{"formula": "Ga3PAs2", "sg": "Pmm2", "xc": "PBEsol", "average volume per atom [Å^3/atom]": 21.8}
{"formula": "GeTiO4", "sg": "F-43m", "xc": "PBEsol", "average volume per atom [Å^3/atom]": 22.6}
{"formula": "Fe9Pt2Ni", "sg": "P4/mmm", "xc": "LDA", "electronic DOS in a window of about ±0.4 eV centered on the Fermi energy [states/eV per atom]": 1.126, "spin polarisation near the Fermi level [%]": -42.89, "largest local spin magnetic moment μ_spin [μ_B]": 2.736}
{"formula": "GeSi4C5", "sg": "I-4m2", "case": "uniaxially strained by +2.4% along [110], zero transverse strain", "xc": "r2SCAN+D3(BJ)", "remark": "doubtful", "effective mass of electrons [m_0]": 0.30}
{"formula": "SnSi3O8", "sg": "Cmmm", "case": "-1.2% [100] uniaxial strain", "xc": "PBEsol", "unit-cell parameter a [angstrom]": 5.967, "b [angstrom]": 6.216, "unit-cell parameter c [angstrom]": 5.699, "density ρ [g/cm³]": 5.199, "mean nearest-neighbor separation [angstrom]": 1.805, "shortest Si–neighbor distance in the first coordination shell [angstrom]": 1.760}
{"formula": "InGaP2", "sg": "P3m1", "case": "ε_biax = -4.5% in the (0001) plane", "xc": "MACE-MPA-0+D3(BJ) (machine-learned potential)", "strain energy Es [meV per atom]": 46.97, "average in-plane normal stress (+ tensile, − compressive) [GPa]": -7.522}
{"formula": "AgCuCl2", "sg": "P3m1", "case": "biaxially strained by +2.4% in the (0001) plane, cell otherwise fixed", "xc": "PBE", "strain energy Es [meV per atom]": 4.869, "average in-plane normal stress (+ tensile, − compressive) [GPa]": 1.485}
{"formula": "HfZr2N3", "sg": "P2/m", "xc": "PBE+rVV10L", "remark": "doubtful: it includes the strain energy of another functional's geometry", "energy relative to the P21/m ordering [meV per atom]": 3.910}
{"formula": "In4Se3S", "sg": "P3m1", "xc": "PBE+D3(BJ)", "remark": "without LO-TO splitting", "highest optical phonon frequency at Γ [cm⁻¹]": 261}
{"formula": "In2GaAlO6", "sg": "Cm", "case": "ε_biax = +1% in the (100) plane", "xc": "PBE", "remark": "doubtful", "direction-averaged hole mass mh (harmonic mean) [m_0]": 4.767}
{"formula": "KBiHf2O6", "sg": "Amm2", "xc": "HSE06", "calculated minimum direct band gap [eV]": 5.153}
{"formula": "Sc2AlN3", "sg": "I4/mmm", "xc": "PET-OMat-S (machine-learned potential)", "remark": "without LO-TO splitting", "highest optical phonon frequency at Γ [cm⁻¹]": 708}
{"formula": "Fe3PtNi4", "sg": "R-3m", "xc": "MACE-MPA-0 (machine-learned potential)", "bulk elastic modulus [GPa]": 191}
{"formula": "InGaAlSb3", "sg": "P3m1", "case": "+3.6% [11-20] uniaxial strain", "xc": "PBEsol", "average volume per atom [Å^3/atom]": 31.3}
{"formula": "GaAlB2N4", "sg": "Cm", "case": "biaxially strained by -3% in the (100) plane, cell otherwise fixed", "xc": "HSE06@PBE", "calculated minimum direct band gap [eV]": 5.573}
{"formula": "KSn2Cl5", "sg": "I4/mcm", "case": "4 GPa", "xc": "PBE", "average volume per atom [Å^3/atom]": 24.4}